First-principles data

- HfGe2 (space group I4/mmm): GGA-PBEsol density of electronic states g(E) within roughly 0.2 eV on either side of the Fermi level 0.777 states/eV per atom, average Fermi velocity 4.876 10⁵ m/s, relative energy vs. the Cmcm polymorph 214.2 meV per atom
- LaMgBi2 (space group I4/mmm): v2-sregTM (remark: doubtful) density of electronic states g(E) within roughly 0.2 eV on either side of the Fermi level 0.510 states/eV per atom
- Pd6SbTe2 (space group I4mm), biaxially strained by -1% in the (001) plane: MS-PBEl density of electronic states g(E) within roughly 0.2 eV on either side of the Fermi level 0.565 states/eV per atom
- VNb3C2N2 (space group P3m1): GGA-PBEsol density of electronic states g(E) within roughly 0.2 eV on either side of the Fermi level 0.577 states/eV per atom, modulus of rigidity (Hill average) 171.9 GPa, aggregate Young's modulus Y (VRH) 435.0 GPa, C11 540.8 GPa, C12 198.8 GPa, C13 130.6 GPa
- CoN (space group F-43m), biaxially strained by -2% in the (110) plane: v2-sregTM density of electronic states g(E) within roughly 0.2 eV on either side of the Fermi level 0.725 states/eV per atom, average Fermi velocity 4.829 10⁵ m/s
- Hf4Mn (space group I4/m): HSE density of electronic states g(E) within roughly 0.2 eV on either side of the Fermi level 0.638 states/eV per atom
- Zr3Co2Cu (space group Cmmm): r²SCAN density of electronic states g(E) within roughly 0.2 eV on either side of the Fermi level 0.902 states/eV per atom
- MnFeIr2Co2In2 (space group P-4m2): BEEF-vdW density of electronic states g(E) within roughly 0.2 eV on either side of the Fermi level 0.402 states/eV per atom, spin polarization P close to the Fermi level 6.62 %, maximum atom-resolved spin moment 3.465 μB
- Ti3Mo2C2N3 (space group R3m): r²SCAN density of electronic states g(E) within roughly 0.2 eV on either side of the Fermi level 0.426 states/eV per atom
- ScV2 (space group P6/mmm), biaxially strained by +3% in the (0001) plane: GW (G0W0@PBEsol) density of electronic states g(E) within roughly 0.2 eV on either side of the Fermi level 0.937 states/eV per atom, average Fermi velocity 2.601 10⁵ m/s
- Co2AgCu3Al2 (space group R3m): GGA-PBEsol density of electronic states g(E) within roughly 0.2 eV on either side of the Fermi level 0.727 states/eV per atom, spin polarization P close to the Fermi level -28.92 %, maximum atom-resolved spin moment 0.655 μB
- Pd2Al (space group P63/mmc), using the Pd2Pb cell parameters: WC density of electronic states g(E) within roughly 0.2 eV on either side of the Fermi level 0.393 states/eV per atom
- CoAuCu3In (space group P3m1), using the PdAuCu3In cell parameters: HSE density of electronic states g(E) within roughly 0.2 eV on either side of the Fermi level 0.282 states/eV per atom, spin polarization P close to the Fermi level -11.87 %, maximum atom-resolved spin moment 2.025 μB
- CuPt2AgAl4 (space group Cmmm): r²SCAN density of electronic states g(E) within roughly 0.2 eV on either side of the Fermi level 0.236 states/eV per atom
- V5Al4 (space group I4/mmm), +0.5% biaxial strain in the (110) plane: GGA-PBEsol density of electronic states g(E) within roughly 0.2 eV on either side of the Fermi level 0.590 states/eV per atom, E_strained − E_unstrained 0.535 meV per atom, average in-plane normal stress (+ tensile, − compressive) 1.308 GPa
- CePtSi (space group I41md), pressurized to 4.5 GPa: rVV10+SOC density of electronic states g(E) within roughly 0.2 eV on either side of the Fermi level 1.965 states/eV per atom
- 1T-NbTe2 (space group P-3m1), -1.6% [11-20] uniaxial strain: HISS density of electronic states g(E) within roughly 0.2 eV on either side of the Fermi level 0.478 states/eV per atom, average Fermi velocity 6.024 10⁵ m/s
- CaZn2Ga (space group R-3m), using the CaCu2Ga cell parameters: optB86b-vdW density of electronic states g(E) within roughly 0.2 eV on either side of the Fermi level 0.454 states/eV per atom, average Fermi velocity 6.753 10⁵ m/s
- W2TiS6 (space group P-6m2): HSE06+D3(BJ) density of electronic states g(E) within roughly 0.2 eV on either side of the Fermi level 0.101 states/eV per atom
- HfRh5 (space group Cmmm), pressurized to 8 GPa: DFT-LDA density of electronic states g(E) within roughly 0.2 eV on either side of the Fermi level 1.110 states/eV per atom
- V6Pb2O (space group P-3m1): GGA-PBEsol density of electronic states g(E) within roughly 0.2 eV on either side of the Fermi level 0.664 states/eV per atom
- Zr2HfPdSi4 (space group Pm): revTPSS density of electronic states g(E) within roughly 0.2 eV on either side of the Fermi level 0.503 states/eV per atom
- LaCu (space group P63/mmc): HSEsol density of electronic states g(E) within roughly 0.2 eV on either side of the Fermi level 0.939 states/eV per atom
- 1T-TiSe2 (space group P-3m1), -1.5% [1-100] uniaxial strain: rev-vdW-DF2 density of electronic states g(E) within roughly 0.2 eV on either side of the Fermi level 0.333 states/eV per atom, average Fermi velocity 3.886 10⁵ m/s, E_strained − E_unstrained 1.671 meV per atom, stress along the uniaxial loading direction (positive for tension) -1.524 GPa